Calculations on a neutral Sn vacancy in La4Sn3 (space group I-43d) (28-atom cell) with r2SCAN+SOC yield a density of states within about 0.4 eV of the Fermi level of 0.798 states/eV per atom.
With HSEsol, we obtain for a neutral Fe vacancy in Mg2Fe3P (space group R-3m) (24-atom cell) (remark: not the ground state) a largest spin moment on one atom of 2.804 μB.
Calculations on a neutral missing As atom (site 1 of 4) in Ga3BAs4 (space group P1) (32-atom supercell, elemental reference states) with hybrid DFT (HSE06) (remark: doubtful: it includes the strain energy of another functional's geometry) yield a defect formation energy of 3.21 eV.
Calculations on Mo2NbSSe5 (space group Cm) with GFN1-xTB (tight binding) yield a calculated band gap of 0.00 eV.
Calculations on a neutral missing Sc atom in Pt9HfSc2 (space group P4/mmm) (24 atoms/cell) with r2SCAN-L yield a density of states within about 0.4 eV of the Fermi level of 0.710 states/eV per atom.
With r2SCAN+SOC, we obtain for a Li-for-Ag substitution in AgAu4 (space group I4/mmm) (on 1 of 5 sublattice sites) (remark: doubtful: it includes the strain energy of another functional's geometry) a substitution energy of -0.99 eV.
Calculations on Li4Cs2AsSb (space group Pmm2) with DFT-PBEsol yield a calculated widest gap near the Fermi level of 0.713 eV and a calculated gap between filled and empty levels of 0.713 eV.
With DFT-PBEsol, we obtain for a Ti-for-vanadium substitution in Pt3V (space group Pm-3m) (on 1 of 8 sublattice sites) a lattice constant a of 3.874 Å, a mean distance from the doped site to its 12 nearest neighbours of 2.744 Å and a change in volume per atom of 0.322 %.
With DFT-PBEsol, we obtain for a Se-for-O substitution (site 2 of 3) in huntite Mg3CaC4O12 (on 1 of 24 sublattice sites) a substitution energy of 5.37 eV.
Calculations on a Rh-for-Si substitution (next to 4 Hf and 4 Si) in HfSi2 (hafnium disilicide) (space group C2/c) (on 1 of 20 sublattice sites) with hybrid DFT (HSE06) yield a density of states within about 0.4 eV of the Fermi level of 0.232 states/eV per atom.
With r2SCAN+rVV10, we obtain for a vanadium-for-Ta substitution in Al4Co2TaTi (space group P4mm) (on 1 of 4 sublattice sites) a substitution energy of 0.18 eV.
Calculations on the hexagonal hafnium diboride(10-11) surface (thickness t = 6.4 Å) with r2SCAN+SOC yield a work function of 4.13 eV. Measurements on HfB2 (P6/mmm) find a work function of 3.6 eV (298 K).